First-principles data

Within optB88-vdW, TiSiC2 (space group P3m1, No. 156) (+3% biaxial (0001) strain at constant perpendicular cell length) (remark: doubtful) is found to have an average electron effective mass of 0.90 m_e. Within SevenNet-l3i5 (machine-learned potential), Li4YSbO6 (space group C2, No. 5) is found to have a lowest zone-centre optic mode frequency (negative when imaginary) of 56.17 cm^-1.